We ran DFT-PBEsol on tetragonal Pd5TiSi (space group No. 123) and found that its resistivity at 300 K of a square wire 8 nm wide is 59.5 μΩ cm.
When orthorhombic vanadium(II) oxide (space group No. 59) is calculated with r²SCAN+U, the formation energy is -2.12 eV/atom. When VO (Fm-3m) is measured, the formation enthalpy is -420 kJ/mol (298 K).
When MgZn3Te4 (space group P-4m2) is calculated with r²SCAN+rVV10, the net magnetic moment is 0.00 μB/atom.
We ran r²SCAN+rVV10 on orthorhombic SnPtTe (space group No. 29) and found that its shear modulus is 62 GPa and its Young's modulus is 157 GPa.